According to a learned potential, amorphous Si–Al–La–O–N (27.3 at.% Si, 9.3 at.% Al, 2.3 at.% La, 39.1 at.% O and 22 at.% N) has a mass density of 3.012 g cm⁻³, a number density n of 79.69 atoms/nm³ and a mean coordination of the cations of 4.241.